DFT results

| Crystal | Case | Functional | Remark | Fermi-contact term A_iso for Hf-177, atom of highest spin density, q = -1 [MHz] |
|---|---|---|---|---|
| Se vacancy with added NH near the interface of amorphous HfO2 on monolayer WSe2 | 1.6 Å into the monolayer WSe2 from interface 1 | HSE06+D3(BJ) | one site in one model; this method missed its lab check | 184.5 |